Simulation summary

compound, symmetry, functional, wavenumber of the lowest-lying optical phonon at the Brillouin zone centre (negative if imaginary) [cm^-1]
MgInAl2Si2, Pmn21, PET-MAD-S 1.6 (machine-learned potential), 71.36
BaSrF4, R-3m, LDA, 79.98
AgAlSSe, Cc, PBE, 33.07
Mg3Sn, P6_3/mmc, PBEsol, 80.26
ZrWTi2C4, R-3m, PET-OMat-S (machine-learned potential), 88.88
Ga4P2AsSb, R3m, PBEsol, 41.50
Mg3ZnIn2, P-62m, PBE, 67.13
Sb4Se3Te3, C2/m, PBEsol, 40.53
CdHgZn3S5, R3m, PET-OMAD-S (machine-learned potential), 27.19
Pd2Ni5, C2/m, PET-OMat-S (machine-learned potential), 112.8
CoAgAs4, R-3m, MACE-MPA-0 (machine-learned potential), -38.28
Ni2Cu3, Immm, EAM (force field), 92.94
MgRuN2, R3m, SevenNet-l3i5 (machine-learned potential), 115.5
ScSbSeTe2, R3m, LDA, 55.38
NbW2Mo2, C2/m, MACE-MPA-0 (machine-learned potential), 135.2
PdNiBi2, P-3m1, PBE, 86.97
Pd5Ni, P-3m1, PET-OMat-S (machine-learned potential), 45.30
GaAl4As5, R3m, PBE, 47.03
Bi4S3Se3, C2/m, MACE-MPA-0+D3(BJ) (machine-learned potential), 42.80
Hf2ZrS3Se3, Cm, PET-OMAD-S+D3(BJ) (machine-learned potential), 60.14
PdNiGeSi, Pmm2, SevenNet-0 (machine-learned potential), 59.24
MgScGaO4, R3m, PBEsol, 119.3
HfTi2N2O, I4mm, SevenNet-0 (machine-learned potential), 57.88
WMoO6, Pm, rVV10, 81.20
SnSi3CGe3, Cm, PBEsol, 71.20
ZrTi4N5, I4/m, r2SCAN, 165.5
YScN2, C2/m, r2SCAN, 115.0
Ti2SiGe, C2/m, PET-MAD-S 1.6 (machine-learned potential), 70.00
TiSiO4, I41md, MACE-MPA-0 (machine-learned potential), 152.8
CuAlNCl, P3m1, SevenNet-l3i5+D3(BJ) (machine-learned potential), 77.66
InGaSeTe, R3m, PBE+D3(BJ), 40.79
SnSi5, P3m1, PET-OMAD-S (machine-learned potential), 57.53